Computed values

Calculations on an O atom (bonded to 4 In; 3.28 Å from the defect) at an O vacancy holding one H (charge -1; as H on metal; the missing O was bonded to 3 In; nearest metals In at 2.1 Å, In at 2.2 Å, In at 2.4 Å, Ga at 2.9 Å and In at 3.5 Å) in amorphous In-Ga-Zn-O (In:Ga:Zn = 10:1:1) with r2SCAN meta-GGA (remark: not checked against measurements; a learned potential made the glass; it may ionize in a larger cell; metals trap two of the electrons, and in HSE06 such forms are almost never as stable as charge +1; includes a lasting rearrangement of the glass; without the cell's charged background, about 0.2 eV higher per unit of positive charge; with the core hole its sign may differ) yield an initial-state O 1s binding energy relative to the average for oxygen in the defect-free film of 0.23 eV and an initial-state O 1s core-level shift (CLS) from the same atom's binding energy in the pristine structure of 0.08 eV.
Calculations on the gas-phase dissociative electron attachment e⁻ + GaMe2(OPh) → GaMe2⁻ + OPh with B2GP-PLYP-D3(BJ)//ωB97X-D3(BJ) (remark: not checked against measurements; spin-contaminated) yield a thermochemical reaction threshold ΔE(0 K) of 2.80 eV.
Calculations on interstitial H near the interface of amorphous Hf0.5Zr0.5O2 on amorphous SiO2 (4.5 Å into the amorphous Hf0.5Zr0.5O2 from interface 1, bonded to 1 O at charge +2, bonded to 1 Hf + 1 Zr at charge -2) with r2SCAN meta-GGA (remark: one site in one model; the H stays a proton, with its electrons on the stack's own atoms; the same calculation in HSE06 missed its lab check) yield a disproportionation energy U_eff for 2 D^q → D^(q+1) + D^(q−1), q = +1 of 4.82 eV.
Calculations on the reaction O-[C4H12NSi]* + HfCl4 → O-HfCl3* + [C4H12NSi]Cl at a full inhibitor layer of bis(dimethylamino)dimethylsilane (bound by SiMe2(NMe2)2 + H* → SiC4H12N* + C2H7N; 1.8 per nm²) on a-Al2O3 with a surface OH coverage of 7.2 per nm² (A = 1.11 nm² per cell) with ωB97M-V//r²SCAN+rVV10 (remark: not checked against measurements; one patch of a glass that a learned potential made; the slab has a lower form) yield a reaction energy before product desorption, relative to the separated reactants of -0.53 eV.